DFT results

mBEEF run on Sc1 Se4 Te1 in C2/m, atomically thin sheet, 1L finished: calculated band gap = 0.00 eV
HISS run on B2 La2 N3 Ni2 Y1(100) in I4/mmm, thickness t = 5.5 Å finished: calculated band gap = 0.00 eV
MACE-MPA-0 (machine-learned potential) run on Cu2 Ru1 W1 in P4/mmm finished: elastic constant C44 = 115.6 GPa, Poisson's ratio (Hill average) = 0.355, longitudinal speed of sound in a polycrystal = 5.227 km/s, transverse speed of sound in a polycrystal = 2.478 km/s, elastic Debye temperature = 348.7 K
r2SCAN run on CoFeNiO4 in Imma, Mn substituting for Ni, 1 in 4 finished: density of states within about 0.4 eV of the Fermi level = 0.276 states/eV per atom, spin polarisation near the Fermi level = -10.93 %, net spin moment of the cell = 42.93 μB, largest spin moment on one atom = 3.857 μB